{"formula": "Ni4N", "sg": "Pm-3m", "case": "+1% biaxial strain in the (110) plane", "xc": "PBE", "total magnetic moment per atom [μB per atom]": 0.36}
{"formula": "CoNiO2", "sg": "P2/m", "case": "+2.4% biaxial strain in the (001) plane", "xc": "PBEsol", "total magnetic moment per atom [μB per atom]": 0.00}